Q: What does a dielectric-dependent hybrid + spin-orbit coupling give for the β-Al0.5Ga1.5O3/β-Al1.5In0.25Ga0.25O3 interface, pseudomorphic on β-Al1.5In0.25Ga0.25O3(010) (remark: this method failed a lab check: barrier for holes)?
A: The valence-band edge of β-Al0.5Ga1.5O3 above that of β-Al1.5In0.25Ga0.25O3 is 0.299 eV.

Task: estimate the a dielectric-dependent hybrid + spin-orbit coupling result for the PbSnO3/SrHf0.75Ti0.25O3 interface, pseudomorphic on PbSnO3(001).
Answer: valence-band edge of PbSnO3 above that of SrHf0.75Ti0.25O3 0.868 eV, calculated Eg(PbSnO3) 3.003 eV and calculated Eg(SrHf0.75Ti0.25O3) 4.819 eV

Q: What does HSE06 + spin-orbit coupling give for the AlN/Al0.75Ga0.25N interface, pseudomorphic on GaN(0001) (remark: this method failed a lab check: barrier for holes)?
A: The valence-band edge of AlN above that of Al0.75Ga0.25N is -0.090 eV.

Q: What does a dielectric-dependent hybrid + spin-orbit coupling give for La0.5Y0.5Al0.25Ga0.75O3/KTa0.75Nb0.25O3 on LaAl0.75Y0.25O3(001)?
A: The valence-band edge of La0.5Y0.5Al0.25Ga0.75O3 above that of KTa0.75Nb0.25O3 is -0.109 eV, the calculated Eg(La0.5Y0.5Al0.25Ga0.75O3) is 6.334 eV and the calculated Eg(KTa0.75Nb0.25O3) is 3.552 eV.

Task: estimate the a dielectric-dependent hybrid + spin-orbit coupling result for β-Al1.25In0.5Ga0.25O3/β-Al0.75Ga1.25O3 on β-Ga2O3(010) (remark: this method failed a lab check: barrier for holes).
Answer: valence-band edge of β-Al1.25In0.5Ga0.25O3 above that of β-Al0.75Ga1.25O3 -0.165 eV

Task: estimate the a dielectric-dependent hybrid + spin-orbit coupling result for the KTaO3/KTa0.5Nb0.5O3 interface, pseudomorphic on KTa0.5Nb0.5O3(001).
Answer: valence-band edge of KTaO3 above that of KTa0.5Nb0.5O3 -0.110 eV, calculated Eg(KTaO3) 3.770 eV and calculated Eg(KTa0.5Nb0.5O3) 3.288 eV

Q: What does HSE06 + spin-orbit coupling give for In0.0625Al0.875Ga0.0625N/In0.1875Al0.375Ga0.4375N on GaN(0001) (remark: this method failed a lab check: barrier for holes)?
A: The valence-band edge of In0.0625Al0.875Ga0.0625N above that of In0.1875Al0.375Ga0.4375N is -0.427 eV.

Task: estimate the a dielectric-dependent hybrid + spin-orbit coupling result for the Sr0.5Pb0.5SnO3/SrZrO3 interface, pseudomorphic on Sr0.5Pb0.5SnO3(001).
Answer: valence-band edge of Sr0.5Pb0.5SnO3 above that of SrZrO3 0.909 eV, calculated Eg(Sr0.5Pb0.5SnO3) 3.290 eV and calculated Eg(SrZrO3) 5.906 eV

Q: What does HSE06 + spin-orbit coupling give for Ge/ZnS0.375Se0.3125Te0.3125 on GaAs(110)?
A: The valence-band edge of Ge above that of ZnS0.375Se0.3125Te0.3125 is 1.209 eV, the calculated Eg(Ge) is 0.711 eV and the calculated Eg(ZnS0.375Se0.3125Te0.3125) is 2.063 eV.

Task: estimate the a dielectric-dependent hybrid + spin-orbit coupling result for the LaScO3/K0.5Ag0.5TaO3 interface, pseudomorphic on NdScO3(001).
Answer: valence-band edge of LaScO3 above that of K0.5Ag0.5TaO3 -0.249 eV, calculated Eg(LaScO3) 6.184 eV and calculated Eg(K0.5Ag0.5TaO3) 3.565 eV

Task: estimate the HSE06 + spin-orbit coupling result for Ge/GaAs0.6875P0.3125 on ZnSe(110).
Answer: valence-band edge of Ge above that of GaAs0.6875P0.3125 0.679 eV, calculated Eg(Ge) 0.713 eV and calculated Eg(GaAs0.6875P0.3125) 1.518 eV

Q: What does a dielectric-dependent hybrid + spin-orbit coupling give for the La0.5Y0.5InO3/LaScO3 interface, pseudomorphic on LaScO3(001)?
A: The valence-band edge of La0.5Y0.5InO3 above that of LaScO3 is 0.151 eV, the calculated Eg(La0.5Y0.5InO3) is 4.787 eV and the calculated Eg(LaScO3) is 6.168 eV.

Task: estimate the a dielectric-dependent hybrid + spin-orbit coupling result for the Ba0.5Sr0.5TiO3/Sr0.5Ca0.5SnO3 interface, pseudomorphic on Ba0.5Sr0.5TiO3(001).
Answer: valence-band edge of Ba0.5Sr0.5TiO3 above that of Sr0.5Ca0.5SnO3 1.004 eV, calculated Eg(Ba0.5Sr0.5TiO3) 3.286 eV and calculated Eg(Sr0.5Ca0.5SnO3) 4.836 eV

Task: estimate the HSE06 + spin-orbit coupling result for CdS0.3125Se0.6875/GaSb on GaSb(110).
Answer: valence-band edge of CdS0.3125Se0.6875 above that of GaSb -1.571 eV, calculated Eg(CdS0.3125Se0.6875) 1.473 eV and calculated Eg(GaSb) 0.593 eV

Q: What does HSE06 + spin-orbit coupling give for Ge0.96875Sn0.03125/In0.4375Al0.5625As0.375P0.625 on Ge(110)?
A: The valence-band edge of Ge0.96875Sn0.03125 above that of In0.4375Al0.5625As0.375P0.625 is 1.149 eV, the calculated Eg(Ge0.96875Sn0.03125) is 0.579 eV and the calculated Eg(In0.4375Al0.5625As0.375P0.625) is 1.868 eV.

Task: estimate the HSE06 + spin-orbit coupling result for the In0.0625Al0.0625Ga0.875N/GaN interface, pseudomorphic on GaN(0001) (remark: this method failed a lab check: barrier for holes).
Answer: valence-band edge of In0.0625Al0.0625Ga0.875N above that of GaN 0.056 eV

Task: estimate the a dielectric-dependent hybrid + spin-orbit coupling result for the BiScO3/SrTiO3 interface, pseudomorphic on NdScO3(001).
Answer: valence-band edge of BiScO3 above that of SrTiO3 0.472 eV, calculated Eg(BiScO3) 3.494 eV and calculated Eg(SrTiO3) 3.332 eV

Q: What does a dielectric-dependent hybrid + spin-orbit coupling give for the LaAl0.75In0.25O3/AgTaO3 interface, pseudomorphic on LaAl0.75In0.25O3(001)?
A: The valence-band edge of LaAl0.75In0.25O3 above that of AgTaO3 is -0.744 eV, the calculated Eg(LaAl0.75In0.25O3) is 6.290 eV and the calculated Eg(AgTaO3) is 3.240 eV.

Q: What does a dielectric-dependent hybrid + spin-orbit coupling give for β-Al0.5In0.25Ga1.25O3/β-Ga2O3 on β-Ga2O3(010) (remark: this method failed a lab check: barrier for holes)?
A: The valence-band edge of β-Al0.5In0.25Ga1.25O3 above that of β-Ga2O3 is 0.099 eV.

Task: estimate the a dielectric-dependent hybrid + spin-orbit coupling result for the Ca0.5Pb0.5SnO3/LaGaO3 interface, pseudomorphic on BaTiO3(001).
Answer: valence-band edge of Ca0.5Pb0.5SnO3 above that of LaGaO3 0.828 eV, calculated Eg(Ca0.5Pb0.5SnO3) 3.377 eV and calculated Eg(LaGaO3) 5.449 eV

Task: estimate the a dielectric-dependent hybrid + spin-orbit coupling result for the β-Ga2O3/β-Al0.75In0.25GaO3 interface, pseudomorphic on β-Al0.75In0.25GaO3(001) (remark: this method failed a lab check: barrier for holes).
Answer: valence-band edge of β-Ga2O3 above that of β-Al0.75In0.25GaO3 0.029 eV

Task: estimate the a dielectric-dependent hybrid + spin-orbit coupling result for the NaNbO3/AgTaO3 interface, pseudomorphic on LaAl0.5Sc0.5O3(001).
Answer: valence-band edge of NaNbO3 above that of AgTaO3 -0.647 eV, calculated Eg(NaNbO3) 3.411 eV and calculated Eg(AgTaO3) 3.316 eV

Q: What does a dielectric-dependent hybrid + spin-orbit coupling give for SrHf0.75Ti0.25O3/KTa0.25Nb0.75O3 on KTa0.5Nb0.5O3(001)?
A: The valence-band edge of SrHf0.75Ti0.25O3 above that of KTa0.25Nb0.75O3 is -0.211 eV, the calculated Eg(SrHf0.75Ti0.25O3) is 4.915 eV and the calculated Eg(KTa0.25Nb0.75O3) is 3.020 eV.

Task: estimate the a dielectric-dependent hybrid + spin-orbit coupling result for CaZrO3/LaAl0.25Sc0.75O3 on BaTiO3(001).
Answer: valence-band edge of CaZrO3 above that of LaAl0.25Sc0.75O3 -0.535 eV, calculated Eg(CaZrO3) 6.174 eV and calculated Eg(LaAl0.25Sc0.75O3) 6.280 eV